Calculated properties

Task: estimate the HSE06 hybrid DFT result for Hf4NbC2N3 (I4mm).
Answer: calculated energy gap 0.00 eV